Computed values

carbon (Fd-3m), K on a lattice site, charge state +1, 2 unpaired electrons / HSE06 hybrid DFT (remark: from a small supercell, whose images affect the defect strongly; rough, as it relaxed to another structure than r2SCAN's; that move may be an artifact of one k-point) / radial distance R of the 4 nearest C atoms from K: 2.00 angstrom / radial force constant kr between K and each of its 4 nearest C neighbours: 16.6 eV/Å²
3C-carborundum, K dopant on a Si site, charge state +1, 2 unpaired electrons / r2SCAN meta-GGA / radial distance R of the 4 nearest C atoms from K: 2.34 angstrom / radial force constant kr between K and each of its 4 nearest C neighbours: 6.1 eV/Å²